Computed values

DFT (PBEsol) run on NbV2CrN4 [R3m, rhombohedral] finished: density of states within about 0.2 eV of the Fermi energy = 0.714 states/eV per atom, spin polarization around the Fermi energy = 1.04 %, largest on-site spin moment = 2.155 μ_B
DFT (PBEsol) run on CaNiO [P42/mmc], on the lattice of CaNiN (remark: doubtful: the average over energy may be far from the value at the Fermi level itself, and can even change the other way) finished: density of states within about 0.2 eV of the Fermi energy = 0.370 states/eV per atom